Simulation summary

Crystal & Space group & System & Method & Unit-cell parameter a [Å] & c-axis length [Å] & Shortest Zn–Zn distance [Å] \\
\hline
Mg9Zr3Zn2Cu22 & No. 157 & far pair & DFT (r2SCAN) & 8.605 & 8.026 & 4.968 \\